At the r²SCAN level, the (100) surface of Sr2ZnPBi [Cmc21] (8.8 Å film) shows an ionization potential of 3.51 eV.
According to r²SCAN, Ir₃Rh₅Sn₄ [Pm, #6] has an electronic density of states near the Fermi level (within about 0.4 eV) of 0.622 states/eV per atom and a formation energy referenced to the Pnma phases of Rh₂Sn and Ir₂Sn of 0.199 meV per atom.